{"compound": "CsRbLa2O4", "space_group": "P-6m2", "system": "neutral Rb-on-Cs antisite, 32-atom cell", "method": "DD-r2SCANH", "calculated widest DOS gap near the Fermi level E_F [eV]": 5.629, "calculated gap between the highest occupied and lowest unoccupied levels [eV]": 5.629}